Simulation summary

When C2H4 adsorbed on Si0.5Ge0.5(100) with OH on the Si and H on the Ge of each dimer, on alternate sides of the row (coverage 0.82 per nm², intact) is calculated with RPBE-D3//r2SCAN+rVV10 (remark: not checked against measurements; one random arrangement of the alloy; at best metastable, as a reacted form is lower in r2SCAN+rVV10), the adsorption energy E_ads (negative = exothermic) is -0.33 eV.
We ran DFT-r2SCAN on a P atom occupying an O lattice site in Hf1 O4 Zr1 [Cmmm, orthorhombic] (on the 4g site with 1 Hf + 2 Zr neighbours at a mean 2.10 Å) and found that its phosphorus Bader net charge at a total defect charge of +7 is 3.88 e.